r2SCAN+rVV10 run on GaAgSiSe4 (#82) finished: √⟨u_c²⟩ of Ag at 298 K = 0.151 Å, u_rms,⊥c(Ag, 298 K) = 0.148 Å, √⟨u_c²⟩ of Ga at 298 K = 0.105 Å, u_rms,⊥c(Ga, 298 K) = 0.114 Å, √⟨u_c²⟩ of Si at 298 K = 0.097 Å, u_rms,⊥c(Si, 298 K) = 0.096 Å
DFT (r2SCAN) run on thortveitite-type V2Cd2O7 finished: ε(0) = 12.0